Calculated properties

Ga₂PSb [P3m1, No. 156] by DFT-PBEsol -> bulk modulus 63 GPa
zirconium copper arsenide Zr₂CuAs₂ [P6₃/mmc, No. 194] by DFT-r2SCAN -> formation energy -0.9 eV/atom
Al₂SeS [P2/m, No. 10] by AM05 -> hole mass (harmonic mean over directions) 1.025 m_e
tungsten telluride W₃Te₄ [P6₃/m, No. 176] by DFT-HSE06 (remark: without LO-TO splitting) -> highest zone-center phonon frequency 211 cm-1
ErZrCo2 [Fm-3m] by DFT-HSE06 (remark: doubtful: it includes the strain energy of another functional's geometry) -> energy relative to the P4/mmm structure 49.85 meV/atom
intermetallic Cu₃Ag [P6₃/mmc, No. 194] by LAK -> density of states within about 0.2 eV of the Fermi level 0.304 states/eV per atom
B2Cl3I3 [P-6] by HSE06+D3 -> calculated band gap 3.7 eV
LaLi3Al2 [P6/mmm] by HSE12s -> volume 21 Å³/atom
intermetallic ScAuAl [P6̄2c, No. 190] by SG4 -> volume 18 Å³/atom
bismuth oxide Bi₂O₃ [P4̄2₁c, No. 114], (001) plane strained biaxially by -1% by DFT-HSE06 -> calculated smallest direct gap 2.627 eV; vs experiment: unstrained Bi2O3 (β, tetragonal, P-421c): band gap 2.58 eV
Zr3TiS8 [R-3m], at 1 GPa by HSE06+D3 -> calculated band gap 1.2 eV
intermetallic IrMn₃Ag₂ [Pm, No. 6], (001) plane strained biaxially by -2% by DFT-HSE06 (remark: doubtful) -> volume 16 Å³/atom